DFT results

r2SCAN run on TiSi2 (Fddd), I migration by the interstitial mechanism, at rest I takes a site of Si and pushes that atom out, at the highest saddle for diffusion in three dimensions, I next to 4 Si and 5 Ti, host Si displaced off the lattice sites finished: lowest of the three local vibrational mode energies of I (host atoms fixed) = 17 meV, energy quantum of the second-highest of the three localised iodine vibrations with the host held fixed = 19 meV, vibrational quantum hν of I in a rigid host (stiffest of three modes) = 25 meV
r2SCAN run on NiSi (nickel monosilicide) (Pnma, orthorhombic), I_i defect, alternative low-energy site, I replacing and ejecting Si, coordinated by 5 Ni and 4 Si, with one Si_Ni antisite, off-site Ni host atoms, 0.26 Å from closest ideal Si position finished: lowest of the three local vibrational mode energies of I (host atoms fixed) = 20 meV, energy quantum of the second-highest of the three localised iodine vibrations with the host held fixed = 20 meV, vibrational quantum hν of I in a rigid host (stiffest of three modes) = 22 meV
r2SCAN run on Ni2Al3 (P-3m1, trigonal), I_i defect, energetically most favorable site, I dislodges Al and takes its place, 6 Ni and 6 Al around I, host Al moved off regular sites finished: lowest of the three local vibrational mode energies of I (host atoms fixed) = 12 meV, energy quantum of the second-highest of the three localised iodine vibrations with the host held fixed = 21 meV, vibrational quantum hν of I in a rigid host (stiffest of three modes) = 23 meV